Calculated properties

Q: What does GW (G0W0 from HSE06) give for Sr2ZrSnO6 (space group P4/mmm)?
A: The onset of strong absorption (10 per μm) is 6.651 eV, the reflectance at 589 nm is 9.428 %, the refractive index at 589 nm is 1.886, the extinction coefficient at 589 nm is 0.000, the refractive index at 193 nm is 2.339 and the extinction coefficient at 193 nm is 0.127.

Q: What does r²SCAN give for InCuSr2O3S (space group P4/nmm, no. 129)?
A: The onset of strong absorption (10 per μm) is 3.170 eV, the reflectance at 589 nm is 16.41 %, the refractive index at 589 nm is 2.355, the extinction coefficient at 589 nm is 0.111, the refractive index at 193 nm is 2.388 and the extinction coefficient at 193 nm is 0.952.

Q: What does HSE06 give for HfBaSb2O8 (space group P-3m1, no. 164)?
A: The onset of strong absorption (10 per μm) is 5.244 eV, the reflectance at 589 nm is 7.968 %, the refractive index at 589 nm is 1.787, the extinction coefficient at 589 nm is 0.000, the refractive index at 193 nm is 2.021 and the extinction coefficient at 193 nm is 0.678.

Task: estimate the HSE06 result for CuAlS2 (copper aluminium disulphide) (space group P1, no. 1).
Answer: onset of strong absorption (10 per μm) 3.617 eV, reflectance at 589 nm 19.49 %, refractive index at 589 nm 2.581, extinction coefficient at 589 nm 0.009, refractive index at 193 nm 2.630 and extinction coefficient at 193 nm 1.012
Measurements on CuAlS2 (chalcopyrite, I-42d) find a refractive index of 2.4.

Task: estimate the SG4 result for HgBrI (space group Cmc21, no. 36) (under 4 GPa).
Answer: onset of strong absorption (10 per μm) 2.078 eV, reflectance at 589 nm 33.37 %, refractive index at 589 nm 3.653, extinction coefficient at 589 nm 0.526, refractive index at 193 nm 1.965 and extinction coefficient at 193 nm 1.251

Q: What does r2SCAN+rVV10 give for Sn3HfS3Se5 (space group P3m1)?
A: The onset of strong absorption (10 per μm) is 2.111 eV, the reflectance at 589 nm is 33.08 %, the refractive index at 589 nm is 3.644, the extinction coefficient at 589 nm is 0.460, the refractive index at 193 nm is 2.160 and the extinction coefficient at 193 nm is 2.452.

Task: estimate the PBE0-1/3 result for Ag2MnTeO6 (space group R3).
Answer: onset of strong absorption (10 per μm) 4.514 eV, reflectance at 589 nm 13.33 %, refractive index at 589 nm 2.150, extinction coefficient at 589 nm 0.000, refractive index at 193 nm 2.203 and extinction coefficient at 193 nm 0.805

Task: estimate the LDA result for CuPN2 (space group I-42d).
Answer: onset of strong absorption (10 per μm) 3.183 eV, reflectance at 589 nm 22.57 %, refractive index at 589 nm 2.810, extinction coefficient at 589 nm 0.003, refractive index at 193 nm 2.232 and extinction coefficient at 193 nm 0.989

Q: What does rSCAN give for SbAlO3 (space group R3m)?
A: The onset of strong absorption (10 per μm) is 3.881 eV, the reflectance at 589 nm is 15.14 %, the refractive index at 589 nm is 2.274, the extinction coefficient at 589 nm is 0.000, the refractive index at 193 nm is 2.161 and the extinction coefficient at 193 nm is 1.360.

Task: estimate the HSE06+D3 result for ordered Mg0.5Cd0.5SnO2 (space group Pmm2, no. 25).
Answer: onset of strong absorption (10 per μm) 2.069 eV, reflectance at 589 nm 20.51 %, refractive index at 589 nm 2.545, extinction coefficient at 589 nm 0.489, refractive index at 193 nm 1.605 and extinction coefficient at 193 nm 0.882

Task: estimate the HSE06 result for PbGe2Si5 (space group Pmm2, no. 25).
Answer: onset of strong absorption (10 per μm) 2.127 eV, reflectance at 589 nm 40.80 %, refractive index at 589 nm 4.492, extinction coefficient at 589 nm 0.439, refractive index at 193 nm 1.096 and extinction coefficient at 193 nm 2.914

Task: estimate the mBJ result for LuScCu2O2Se2 (space group P4mm) (-4.5% uniaxial strain along [110], other dimensions held).
Answer: onset of strong absorption (10 per μm) 2.672 eV, reflectance at 589 nm 24.94 %, refractive index at 589 nm 2.995, extinction coefficient at 589 nm 0.000, refractive index at 193 nm 2.675 and extinction coefficient at 193 nm 1.742

Task: estimate the MN12-SX result for PdFr2F6 (space group Fm-3m, no. 225).
Answer: onset of strong absorption (10 per μm) 6.986 eV, reflectance at 589 nm 4.661 %, refractive index at 589 nm 1.551, extinction coefficient at 589 nm 0.000, refractive index at 193 nm 1.849 and extinction coefficient at 193 nm 0.000

Task: estimate the r2SCANh result for SnSc2CdO6 (space group R3, no. 146).
Answer: onset of strong absorption (10 per μm) 5.155 eV, reflectance at 589 nm 11.45 %, refractive index at 589 nm 2.023, extinction coefficient at 589 nm 0.000, refractive index at 193 nm 2.660 and extinction coefficient at 193 nm 0.622

Task: estimate the evGW0@r2SCAN result for LaLi3As2 (space group P-3m1, no. 164).
Answer: onset of strong absorption (10 per μm) 1.656 eV, reflectance at 589 nm 35.24 %, refractive index at 589 nm 3.677, extinction coefficient at 589 nm 0.916, refractive index at 193 nm 1.658 and extinction coefficient at 193 nm 2.326

Task: estimate the PBEsol result for InAgOS (space group P21/c, no. 14).
Answer: onset of strong absorption (10 per μm) 2.454 eV, reflectance at 589 nm 23.03 %, refractive index at 589 nm 2.800, extinction coefficient at 589 nm 0.335, refractive index at 193 nm 1.714 and extinction coefficient at 193 nm 1.403

Task: estimate the HSE06 result for LaAlTiO5 (space group C2/c) (on the lattice of LaAlSiO5).
Answer: onset of strong absorption (10 per μm) 6.260 eV, reflectance at 589 nm 11.25 %, refractive index at 589 nm 2.010, extinction coefficient at 589 nm 0.000, refractive index at 193 nm 2.755 and extinction coefficient at 193 nm 0.227

Q: What does r2SCAN+rVV10 give for BNH5I (space group Cmc21)?
A: The onset of strong absorption (10 per μm) is 5.350 eV, the reflectance at 589 nm is 8.919 %, the refractive index at 589 nm is 1.852, the extinction coefficient at 589 nm is 0.000, the refractive index at 193 nm is 2.633 and the extinction coefficient at 193 nm is 0.439.

Task: estimate the HSEsol result for Sb2S3 (diantimony trisulfide) (space group R-3c, no. 167) (under 1 GPa).
Answer: onset of strong absorption (10 per μm) 2.277 eV, reflectance at 589 nm 36.94 %, refractive index at 589 nm 4.097, extinction coefficient at 589 nm 0.102, refractive index at 193 nm 1.283 and extinction coefficient at 193 nm 2.447
In the lab, Sb2S3 (Pnma) at ambient pressure shows a refractive index of 3.308 (at 1550 nm, crystalline state, ellipsometry).

Q: What does r²SCAN give for ordered Cs0.5K0.5GeSb (space group P3m1, no. 156)?
A: The onset of strong absorption (10 per μm) is 1.619 eV, the reflectance at 589 nm is 36.38 %, the refractive index at 589 nm is 3.726, the extinction coefficient at 589 nm is 1.045, the refractive index at 193 nm is 0.900 and the extinction coefficient at 193 nm is 1.759.

Q: What does LDA give for GaCsSe2 (space group Immm, no. 71) (under 8 GPa)?
A: The onset of strong absorption (10 per μm) is 2.628 eV, the reflectance at 589 nm is 26.53 %, the refractive index at 589 nm is 3.124, the extinction coefficient at 589 nm is 0.031, the refractive index at 193 nm is 2.113 and the extinction coefficient at 193 nm is 2.338.

Q: What does HSE06 give for magnesium aluminium oxide spinel (space group Fd-3m, no. 227) (+1.5% strain along the [111] axis, no transverse cell relaxation) (remark: doubtful: the k-mesh, or the interpolation on it, may be too coarse)?
A: The onset of strong absorption (10 per μm) is 7.341 eV.

Q: What does HSE06 give for CaGe3Te4 (space group Pm, no. 6)?
A: The onset of strong absorption (10 per μm) is 1.290 eV, the reflectance at 589 nm is 53.69 %, the refractive index at 589 nm is 4.194, the extinction coefficient at 589 nm is 3.041, the refractive index at 193 nm is 1.311 and the extinction coefficient at 193 nm is 2.140.

Task: estimate the r²SCAN result for Mg3ZnSTe3 (space group R3m).
Answer: onset of strong absorption (10 per μm) 3.401 eV, reflectance at 589 nm 20.14 %, refractive index at 589 nm 2.627, extinction coefficient at 589 nm 0.053, refractive index at 193 nm 2.098 and extinction coefficient at 193 nm 1.977